DFT results

Calculations on a neutral cobalt-on-tin antisite defect in SnCo3Ge2 in P6/mmm (supercell size: 36 atoms) with SOGGA yield an electronic density of states near the Fermi level (within about 0.4 eV) of 0.699 states/eV per atom, an electron spin polarization in an energy window around EF of -8.88 %, a total spin magnetic moment of the cell of 4.181 μ_B and a maximum site-projected spin moment of 2.179 μ_B.
With DFT-HSE06, we obtain for indium on the strontium site in SrLu2O4 in Cmcm (1 of 4 replaced) a substitution energy of 4.8 eV.
With DFT-PBEsol, we obtain for a neutral As interstitial in Ba3Ca3As2P4 in P-62m (36-atom cell, from the pure elements) a formation energy E_f of 0.9 eV.
With DFT-r2SCAN, we obtain for Hf substituting for Ti (site 1 of 2) in TiAl3 in I4/mmm (12.5% Hf) an a of 3.863 Å, a lattice parameter c of 33.78 Å, an average distance from the dopant site to its 12 nearest neighbors of 2.832 Å and a relative change in volume per atom of 1.172 %.
Calculations on a two-dimensional crystal of Sn2Se3 in P-3m1 (1 monolayer) with DFT (LDA) yield an electronic density of states near the Fermi level (within about 0.2 eV) of 0.402 states/eV per atom.
Calculations on the SrNiSi2(11-20) surface in R3m (5.8 Å thick layer) with HSE03 (remark: doubtful: it includes the strain energy of another functional's geometry) yield a surface energy per unit area of 0.9 J m⁻².
With PBEsol+U, we obtain for Ag2Cr3TaS8 in P2/m (remark: not the ground state) a maximum site-projected spin moment of 3.231 μ_B.
Measurements on undoped SiC (6H, P63mc) find a band gap of 3.03 eV (0 K, indirect). Calculations on zinc on the silicon site (site 4 of 5) in SiC in P3m1 (1 of 20 replaced) with DFT-HSE06 (remark: doubtful) yield a calculated largest gap near EF of 1.314 eV, a total spin magnetic moment of the cell of 0.500 μ_B and a maximum site-projected spin moment of 0.089 μ_B.